DFT results

Calculations on dissociative electron capture by gaseous SeHCl to give SeCl + H⁻ with r2SCAN-D4//ωB97X-D3(BJ) (remark: not checked against measurements) yield a thermochemical threshold energy at 0 K of 2.26 eV.